First-principles data

We ran phonons alone in PBEsol, at 300 K on trigonal Li-Ag compound LiAg2 in No. 164 and found that its electron MFP at 300 K is 24.6 nm.
When CaZnNI in Cmcm (temperature: 300) is calculated with r²SCAN, the κ_L along the highest-κ direction at 300 K (r2SCAN, BTE) is 11.17 W m-1 K-1, the lowest directional κ_L at 300 K (r2SCAN) is 2.07 W m-1 K-1, the ratio of the largest to the smallest principal lattice thermal conductivity at 300 K calculated with r2SCAN is 5.4, the average LTC at 300 K excluding isotope scattering, from r2SCAN Boltzmann transport calculations is 6.52 W m-1 K-1, the mean phonon Γ/ω (r2SCAN, 300 K) is 1.5 % and the relative coherence contribution to the lattice thermal conductivity at 300 K (BTE, r2SCAN) is 2 %.
When hexagonal Ti2InB2 (titanium indium boride) in No. 187 is calculated with phonons alone in PBEsol, at 300 K, the electron MFP at 300 K is 14.9 nm.
When YBr4O(ClO2) in P-1 is calculated with r2SCAN+rVV10, the min. optical phonon freq. (Γ point) is 40 cm-1 and the maximum zone-center phonon frequency with LO-TO splitting is 924 cm-1.
We ran r2SCAN+rVV10 on Rb3AlCl6 in Fm-3m and found that its net spin moment is 0.00 μB per atom.
When rhombohedral InGa3TeSe3 in No. 160 is calculated with r2SCAN+rVV10, the E_form is -0.59 eV/atom.
We ran r²SCAN on orthorhombic IBr in No. 63 and found that its mean atomic volume is 40.1 Å^3/atom.
When Na2AgBi in Cmcm is calculated with r2SCAN+rVV10, the net spin moment is 0.00 μB per atom.
When tetragonal RbZn4P3 (rubidium zinc phosphide) in No. 123 is calculated with a calculation of effective masses (r2SCAN on HSE06's structure, without spin-orbit coupling), the ⟨m_h*⟩ is 0.77 m₀, the electron DOS mass is 0.62 m₀, the m*_e along the lightest axis is 0.17 m₀, the electron effective mass in the heaviest direction is 38.75 m₀, the energy separation to the next conduction band at the CBM is 1.27 eV and the hole DOS mass is 2.73 m₀.
We ran r²SCAN on AgIn2Te3I in Cm and found that its density ρ is 5.36 g/cm^3, its decomposition energy ΔE_d (compound minus competing phases) is 17 meV atom⁻¹ and its cohesive energy is 2.69 eV/atom.
We ran r2SCAN+rVV10 on monoclinic Li2SnO2 (lithium tin oxide) in No. 11 and found that its min. optical phonon freq. (Γ point) is 69 cm-1 and its maximum zone-center phonon frequency with LO-TO splitting is 799 cm-1.
We ran a calculation of effective masses (r2SCAN on HSE06's structure, without spin-orbit coupling) on calcite-type ZnCO3 and found that its ⟨m_h*⟩ is 1.84 m₀, its electron DOS mass is 1.15 m₀, its m*_e along the lightest axis is 0.57 m₀, its electron effective mass in the heaviest direction is 1.26 m₀, its energy separation to the next conduction band at the CBM is 0.54 eV and its hole DOS mass is 5.83 m₀.